Simulation summary

We ran OFR2 on Be12Nb17V (space group P4/m) and found that its density of states within about 0.4 eV of the Fermi level is 0.960 states/eV per atom.
We ran r²SCAN on a neutral native C interstitial in Hf4TiCN4 (space group I4/m, tetragonal) (30 atoms/cell) and found that its density of states within about 0.4 eV of the Fermi level is 0.314 states/eV per atom.
We ran rev-vdW-DF2 on Hf2Ta2S3Se5 (space group Pm, monoclinic) and found that its density of states within about 0.4 eV of the Fermi level is 0.358 states/eV per atom.
When Rh-site Ni in scandium rhodium cobalt boride ScRh2CoB (space group P4/mmm, tetragonal) (1-in-12 replacement) is calculated with GGA-PBEsol, the density of states within about 0.4 eV of the Fermi level is 0.540 states/eV per atom, the spin polarisation near the Fermi level is -40.38 %, the net spin moment of the cell is 4.78 μB and the largest spin moment on one atom is 0.739 μB.
We ran GGA-PBEsol on a neutral Pd-on-Te antisite defect in tantalum palladium telluride TaPd6Te (space group P4/mmm, tetragonal) (32 atoms/cell) and found that its density of states within about 0.4 eV of the Fermi level is 0.493 states/eV per atom.
We ran r2SCAN+SOC on Nb4BSi (space group P4/mcc, tetragonal) and found that its density of states within about 0.4 eV of the Fermi level is 0.464 states/eV per atom.
We ran SOGGA11 on Sr2Rh4AgSn3 intermetallic (space group P-4m2, tetragonal) and found that its density of states within about 0.4 eV of the Fermi level is 0.474 states/eV per atom.
When AlNb2W5 intermetallic (space group Pm, monoclinic) is calculated with GGA-PBEsol, the density of states within about 0.4 eV of the Fermi level is 0.676 states/eV per atom, the shear modulus (Hill average) is 97.73 GPa, the Young's modulus (Hill average) is 259.7 GPa, the highest zone-centre vibration of the computed cell is 336.8 cm⁻¹, the Poisson's ratio (Hill average) is 0.329 and the longitudinal speed of sound in a polycrystal is 5.104 km/s.
We ran HSE12s on Sb-site Bi in gold tin antimonide AuSnSb (space group F-43m, cubic) (1-in-8 replacement) and found that its density of states within about 0.4 eV of the Fermi level is 0.315 states/eV per atom.
We ran v2-sregTM on Zr-site Lu in cubic ZrN (1-in-27 replacement) and found that its density of states within about 0.4 eV of the Fermi level is 0.312 states/eV per atom.
When In-site Pb (site 2 of 2) in scandium indium nitride Sc9In3N2 (space group P-3m1, trigonal) (1-in-6 replacement) is calculated with BEEF-vdW, the density of states within about 0.4 eV of the Fermi level is 0.867 states/eV per atom.
When a neutral vacancy on the Se sublattice (site 4 of 5) in TaSn2SSe5 (space group P3m1, trigonal) (36 atoms/cell) is calculated with r2SCAN+rVV10, the density of states within about 0.4 eV of the Fermi level is 0.255 states/eV per atom.